Compound; System; Method; Remark; Result
vapor-phase ligand metathesis of InCl3 with Si2H6 giving InHCl2 and SiH3SiH2Cl; -; CCSD(T)//ωB97X-D3(BJ); "not checked against measurements; its basis overbinds saddles with such heavy atoms, so the barrier is probably too low"; activation enthalpy at 298 K relative to the separated reactants on the singlet surface 68.1 kJ mol⁻¹
the reaction RhO(cod)* → RhO* + cod* on Rh(111); cod: 1,5-cyclooctadiene; harmonic transition-state theory on r²SCAN+rVV10//rev-vdW-DF2; "the same calculation in rev-vdW-DF2 missed its lab check on barriers; DFT didn't follow the whole path; the slab's lower magnetic state isn't used"; "200 °C forward rate constant, log10(k/s⁻¹) -5.5; 300 °C forward rate constant, log10(k/s⁻¹) -2.3; 400 °C forward rate constant, log10(k/s⁻¹) 0.0; lg(k_rev/s⁻¹) at 300 °C, site-normalised, unit coverages 5.7"
WF6 adsorbed on bare Ru(0001); coverage 0.99 per nm², intact; r²SCAN+rVV10; this method missed its lab check; adsorbate binding energy E_b (more negative = stronger binding) -1.29 eV
gas-phase reaction SiFI3 → SiFI + I2; -; PBE0-D3(BJ); -; "absolute value of the TS imaginary frequency 138 cm^-1; shortest Si-I distance in the transition state (breaking bond) 2.593 Å; longest Si-I distance in the transition state (breaking bond) 3.121 Å; I–I distance of the newly forming bond in the transition structure 3.194 Å"
Na–Sn pair (neutral atoms, isolated); lowest electronic state found, head-on collision, by centre-of-mass energy; scalar-relativistic CCSD(T); not checked against measurements; "turning-point distance for a collision energy of 1000 eV 0.511 Å; turning-point distance for a collision energy of 3000 eV 0.341 Å"
EtCp overlayer on the (111) face of iridium; 1.61 nm² cell; RPBE//rev-vdW-DF2; not checked against measurements; "E_f per adsorbate at 0.6 nm⁻² (average, referenced to CH4(g) and H2(g)) 7.28 eV; E_f per adsorbate at 1.2 nm⁻² (average, referenced to CH4(g) and H2(g)) 7.41 eV; E_f per adsorbate at 1.9 nm⁻² (average, referenced to CH4(g) and H2(g)) 7.52 eV; E_f per adsorbate at 2.5 nm⁻² (average, referenced to CH4(g) and H2(g)) 7.59 eV; E_f per adsorbate at 3.1 nm⁻² (average, referenced to CH4(g) and H2(g)) 8.22 eV"
Si3N4; struck Si lattice atom, β-Si3N4 structure, bonded to 4 N, 182-atom cell at 0 K, kicked about 3° off the line of one of its bonds, away from that neighbour, 68° from pointing at a bonded neighbour, 87° from the c axis, on a line that passes 1.4 Å from the N atom 4.8 Å ahead; r²SCAN molecular dynamics; "not checked against measurements; from the kinematics of one head-on collision with a free atom"; "minimum incident Xe ion energy to transfer the threshold displacement energy (any surviving defect) 64.4 eV; knock-on threshold E_th (incident electron energy, any stable defect) 355 keV"
HfO2(-111) (monoclinic, clean surface); "surface Hf atom (bonded to 6 O, and to N of the adsorbate; 1.3 Å below the adsorbate-free surface's top heavy atom) beside reacted trisilylamine (split into SiH3 (on O) and H6NSi2 (on Hf)), coverage 0.76 per nm²"; r²SCAN on r²SCAN+rVV10 geometries; other products may be lower; "Bader effective charge of hafnium in the ground state 2.62 e; Bader charge of Hf with the core hole (hole charge included) 2.75 e"